r2SCAN with semicore states run on amorphous Ga-Zn oxide (Ga:Zn = 2:1), Ga atom (bonded to 4 O at 1.80 to 1.99 Å), defect-free, quenched sample 4 (remark: such values missed their lab check; a learned potential made the glass) finished: quadrupole coupling C_Q of ⁷¹Ga = 29.6 MHz
LAK on r2SCAN geometries run on amorphous 1:2:1 indium-gallium-zinc oxide, Ga atom (bonded to 5 O; to 4 O without the defect; 2.26 Å from the defect) at interstitial H (charge -1; as a hydroxyl; nearest metals Ga at 2.3 Å, Ga at 2.3 Å, Zn at 2.8 Å, Zn at 3.0 Å and In at 3.0 Å) (remark: such values missed their lab check; a learned potential made the glass; metals trap two of the electrons, and in HSE06 such forms are almost never as stable as charge +1; includes a lasting rearrangement of the glass) finished: quadrupole coupling C_Q of ⁷¹Ga = -13.1 MHz
r2SCAN with semicore states run on amorphous 1:4:1 indium-gallium-zinc oxide, Ga atom (bonded to 4 O at 1.79 to 1.95 Å), undefected host, quenched structure no. 7 (remark: such values missed their lab check; a learned potential made the glass) finished: quadrupole coupling C_Q of ⁷¹Ga = 27.1 MHz
HSE06 on r2SCAN geometries run on amorphous Ga2O3, Ga atom (bonded to 4 O; 2.76 Å from the defect) at an O vacancy (charge 0; the missing O was bonded to 3 Ga; nearest metals Ga at 1.4 Å, Ga at 1.8 Å, Ga at 2.2 Å, Ga at 2.8 Å and Ga at 3.0 Å) (remark: such values missed their lab check; a learned potential made the glass) finished: quadrupole coupling C_Q of ⁷¹Ga = 14.1 MHz